Computed values

low-density amorphous structure of InGaZnO4 at 5.53 grams per cubic centimetre, O atom (bonded to 1 In, 1 Ga and 1 Zn; 3.78 Å from the defect) at interstitial H (charge -1; as a hydroxyl; nearest metals Zn at 2.4 Å, Zn at 2.5 Å, Zn at 2.6 Å, In at 3.3 Å and Ga at 3.4 Å) / HSE06 on r²SCAN geometries (remark: such values missed their lab check; a learned potential made the glass; it may ionize in a larger cell; metals trap two of the electrons, and in HSE06 such forms are almost never as stable as charge +1; includes a lasting rearrangement of the glass) / ¹⁷O NMR quadrupolar coupling parameter C_Q: 3.93 MHz